Computed values

formula & theory & remark & 0 K thermochemical limit for the reaction [eV] \\
\hline
the gas-phase ion-pair formation e⁻ + VO(NH2) → V(NH2)⁺ + O⁻ + e⁻ & CCSD(T)//ωB97X-D3(BJ) & not checked against measurements; some of this molecule's thresholds have a large triples correction & 11.70 \\
gas-phase dissociative electron attachment e⁻ + GeH(OMe)3 → GeH(OMe)2⁻ + OCH3 & B2GP-PLYP-D3(BJ)//ωB97X-D3(BJ) & not checked against measurements & 1.89 \\